Calculated properties

[r2SCANh] Ti9SiO20 in #82: theoretical E_gap = 3.44 eV
[r²SCAN] double perovskite Sr2VMoO6(100) slab: surface energy γ = 1.33 J/m²
[r²SCAN] Li2Mg12ScAlO16 in #166: density ρ = 3.55 g/cm3, energy above the convex hull of competing phases = 16 meV per atom, cohesive energy per atom = 5.39 eV/atom
[r²SCAN] Sc2MgIr2Sb2 in #166: density ρ = 7.80 g/cm3, energy above the convex hull of competing phases = 119 meV per atom, cohesive energy per atom = 4.93 eV/atom, DOS(EF) = 0.20 per eV per atom